Co [P6$_{3}$/mmc], uniaxial tension along [0001] superimposed on a constant hydrostatic pressure of 8 GPa, other stress components relaxed, stress and strain relative to the hydrostatic state; PBEsol (remark: past the first instability in PBEsol); magnetic moment per 2-atom cell at 12.5% tensile strain 3.29 Bohr magnetons; magnetic moment per 2-atom cell at 15% tensile strain 3.32 Bohr magnetons; magnetic moment per 2-atom cell at 17.5% tensile strain 3.36 Bohr magnetons; magnetic moment per 2-atom cell at 20% tensile strain 3.38 Bohr magnetons; magnetic moment per 2-atom cell at 22.5% tensile strain 3.41 Bohr magnetons; magnetic moment per 2-atom cell at 25% tensile strain 3.43 Bohr magnetons
TiN [Fm-3m], ordered alloy with Fe on 1 of 8 Ti sites, neutral Ti7FeN8 cell of symmetry Fm-3m, in tension along [100], other stresses relaxed; r2SCAN; magnetic moment per 16-atom cell at 12.5% tensile strain 3.36 Bohr magnetons; magnetic moment per 16-atom cell at 15% tensile strain 3.29 Bohr magnetons; magnetic moment per 16-atom cell at 17.5% tensile strain 3.21 Bohr magnetons; magnetic moment per 16-atom cell at 20% tensile strain 3.22 Bohr magnetons